{"compound": "NiO/NiO/NiO/Ag(100) heterostructure (ε = −0.2%)", "method": "PBE+U", "surface work function [eV]": 3.64, "ordering energy [meV]": 74.3, "thin-film stress [N/m]": -3.30, "W_sep [J/m2]": 0.462}
{"compound": "NiO/MgO/NiO/Ag(100) under 2% compressive strain", "method": "r²SCAN", "surface work function [eV]": 3.91, "ordering energy [meV]": 165, "W_sep [J/m2]": 0.983}
{"compound": "Pd(100)|MgO|NiO|MgO at +2% strain", "method": "PBE", "surface work function [eV]": 3.32, "ordering energy [meV]": 167, "thin-film stress [N/m]": -11.4, "W_sep [J/m2]": 0.877}